According to DFT (r2SCAN), a neutral Ti vacancy in TiW (space group Amm2) (4d position, fractional coordinates 0, 0.23, 0.74, Ti-rich chemical potential) has a unrelaxed formation energy of 3.43 eV and a change of net moment of 0.0 μB.
At the DFT (r2SCAN) level, a neutral Pd vacancy in Pd3Ga7 (space group Im-3m) (Pd-rich growth conditions) shows a unrelaxed formation energy of 2.37 eV and a change of net moment of 0.0 μB.
At the DFT (r2SCAN) level, a neutral Ga vacancy in BiGaO3 (space group Pcca) (Ga-rich growth conditions) shows a unrelaxed formation energy of 10.35 eV and a change of net moment of 1 μB.
At the DFT (r2SCAN) level, a neutral Ni vacancy in LaNi3 (space group R-3m) (site 6c at 0 0 0.33, Ni-rich) shows a unrelaxed formation energy of 0.94 eV and a change of net moment of -0.8 μB.